Calculated properties

Within r²SCAN ΔSCF on r²SCAN+rVV10 geometries, a C atom (in C5H10O2; bonded to 2 O and C, and to C of the surface) of reacted tBuCOOH (turned into C6H13O2 (with CH3 from the slab, on Si)) on OSiMe3- and OH-terminated amorphous SiO₂ (2.1 and 2.1 per nm², respectively) (adsorption density 0.69 nm⁻²) (remark: not checked against measurements; one small patch, and a learned potential made the glass; the surface is metastable, as it has a lower form; other products may be lower) is found to have a core-level C 1s binding-energy shift (relative to C bonded to 2 O and C in gaseous tBuCOOH) of -2.25 eV, an initial-state part of the C 1s shift (relative to C bonded to 2 O and C in gaseous tBuCOOH) of -0.84 eV and a final-state (screening) part of the C 1s shift (relative to C bonded to 2 O and C in gaseous tBuCOOH) of -1.41 eV.